a photovoltaic cell's simulation (drift-diffusion, with HSE06's gap and AMSET on r²SCAN's bands) run on ordered SnSe0.125S0.875 [R3, #146], light: lamp, lifetime: 1, gap: HSE06, bands: semilocal finished: photovoltaic efficiency η under lamplight = 18.7 %, Voc (lamp illumination) = 0.55 V, short-circuit photocurrent normalised to incident optical power from the lamp = 470 mA/W, FF under lamp light = 72 %
r²SCAN run on Ga2PV5 [I4/mcm, #140] finished: ρ = 6.71 g/cm³, energy relative to the most stable decomposition products = 55 meV/atom, cohesive energy = 4.52 eV/atom, density of states at the Fermi energy = 0.55 per eV per atom
r²SCAN run on NaAgSn2F10·2H2O [P1] finished: ρ = 3.91 g/cm³, energy relative to the most stable decomposition products = 8 meV/atom, cohesive energy = 3.82 eV/atom
r²SCAN+U run on Nb2VO5 [P21/c] finished: ρ = 5.81 g/cm³, energy relative to the most stable decomposition products = 59 meV/atom
r²SCAN+rVV10 run on (11-20) Co3MnTa2 surface [P6_3/mmc, #194] finished: workfunction = 4.44 eV
r²SCAN run on CrB-type GaSc finished: ρ = 4.78 g/cm³, energy relative to the most stable decomposition products = -35 meV/atom, cohesive energy = 4.12 eV/atom, density of states at the Fermi energy = 0.65 per eV per atom
r²SCAN run on As2PtY2 [P6_3mc, #186] finished: magnetization M = 0.00 μB/atom
r²SCAN run on Cr6Ge6HfTi5 [Amm2, #38] finished: incompressibility = 120 GPa
AFQMC on cohesion (with the RPA's size correction) run on sodium bromate [R3c, #161] finished: cohesive energy from auxiliary-field quantum Monte Carlo = 2.76 eV/atom, ratio of the correlation contribution to the total cohesive energy = 77 %
DFT (r²SCAN) run on silver hexachlororhenate [P-31m, #162], start: r²SCAN finished: band gap of the r2SCAN starting point for G0W0 = 1.46 eV
r²SCAN run on (1 0 0) GeS4V2 surface [Fd-3m, #227] finished: workfunction = 4.74 eV
HSE run on Al5Ca2F19 [P2_1/m, #11] finished: calculated Eg^dir = 9.30 eV
r²SCAN run on (1 0 1) Al6Ba3La10Mo4O35Sr2 surface [Immm, #71] finished: E_surf = 1.50 J m-2
r²SCAN run on CaCoCH [P4_2/mmc, #131] finished: formation energy per atom = -0.01 eV/atom
r²SCAN+rVV10 run on BiNbSn2 [C2/m, #12] finished: magnetization M = 0.00 μB/atom
HSE06+D3 run on Sb2Se7V [P-1, #2] finished: calculated band gap = 0.78 eV